Simulation summary

gaseous C2F (name: fluoroethynyl radical) was studied in binary-encounter-Bethe (BEB) theory on G0W0 levels//ωB97X-D3(BJ) (remark: not checked against measurements), where its total electron impact ionisation cross-section at 100 eV equals 4.62 Å², its total electron impact ionisation cross-section at 200 eV equals 3.91 Å², its total electron impact ionisation cross-section at 500 eV equals 2.42 Å² and its total electron impact ionisation cross-section at 1000 eV equals 1.51 Å². Within binary-encounter-Bethe (BEB) theory on G0W0 levels//ωB97X-D3(BJ), gaseous Al(CH2SiMe3)Cl2 (name: dichloro(trimethylsilylmethyl)aluminium) (remark: not checked against measurements) is found to have a total electron impact ionisation cross-section at 100 eV of 24.1 Å², a total electron impact ionisation cross-section at 200 eV of 18.5 Å², a total electron impact ionisation cross-section at 500 eV of 10.5 Å² and a total electron impact ionisation cross-section at 1000 eV of 6.29 Å².